Simulation summary

A neutral In-on-Ga antisite (site 2 of 4) in InGaP2 (No. 160) (periodic cell with 48 atoms) was studied in DFT-r2SCAN, where its mean outward shift of the defect site's first shell of neighbours equals 0.141 Å and its largest shift of a host atom equals 0.155 Å.

Within DFT-r2SCAN, a neutral Y vacancy defect in yttrium orthotantalate (No. 31) (periodic cell with 24 atoms) is found to have a net spin moment of the cell of 3 μB and a largest spin moment on one atom of 0.876 μB.

Within DFT-PBEsol, a neutral In vacancy in InAl3AsSb3 (Pm) (32-atom cell, from the pure elements) (remark: doubtful) is found to have a formation energy of 1.99 eV.

Within DFT-PBEsol, Ba6Au2Al (No. 69) is found to have a density of states within about 0.4 eV of the Fermi level of 0.881 states/eV per atom.

A (100)-oriented surface of SrGaN (No. 129) (film 3.8 angstroms in thickness) was studied in WC, where its ionization potential equals 2.49 eV.

Within DFT-r2SCAN, Sr2CdPAs (Cmc21) is found to have a density of 4.643 g/cm³, a mean distance to the nearest neighbour of 2.830 Å, a lattice constant a of 4.394 Å, a lattice constant b of 16.67 Å, a lattice constant c of 7.686 Å and a mean distance from Cd to its 3 nearest neighbours of 2.697 Å.

Within DFT-r2SCAN, a (110)-oriented surface of Ti3Au5 (No. 123) (film 4.8 angstroms in thickness) is found to have a density of states within about 0.2 eV of the Fermi level of 0.758 states/eV per atom, a spin polarisation near the Fermi level of 6.30 % and a largest spin moment on one atom of 1.118 μB.

Within rev-vdW-DF2, a 2D sheet of YAsS4 (No. 2) (1L) is found to have an electron affinity of 5.31 eV.

A (001)-oriented surface of ScAu8Ga2 (No. 12) (film 13.0 angstroms in thickness) was studied in DFT-HSE06 (remark: doubtful: it includes the strain energy of another functional's geometry), where its surface energy equals 0.81 J/m2.

Within DFT-PBEsol, InAlNSb (No. 156) is found to have a density of states within about 0.2 eV of the Fermi level of 0.242 states/eV per atom.

MgPbSSe (No. 187) was studied in PET-OMat-S (machine-learned potential), where its shear modulus (Hill average) equals 21.82 GPa, its Young's modulus (Hill average) equals 57.79 GPa, its elastic constant C11 equals 78.52 GPa, its elastic constant C12 equals 40.89 GPa, its elastic constant C13 equals 33.90 GPa and its elastic constant C33 equals 125.0 GPa.

Within DFT-r2SCAN, a (10-10)-oriented surface of ZnRhF6 (No. 148) (film 7.2 angstroms in thickness) is found to have a mean distance to the nearest neighbour of 1.885 Å, a distance between the film's outermost nuclei of 7.975 Å and a shortest distance between two atoms of 1.760 Å.